Calculated properties

HSE06 run on Ca₂ReAgH₆ [No. 225] finished: theoretical energy gap = 1.89 eV
HSEsol run on Bi₈SiF₆ [No. 1] finished: theoretical energy gap = 0.70 eV
r2SCAN run on Ti₃C₂H [No. 164] finished: theoretical energy gap = 0.00 eV
r2SCAN+rVV10 run on ordered Ge₀.₇₅Si₀.₂₅S₂ [No. 111] finished: theoretical energy gap = 1.42 eV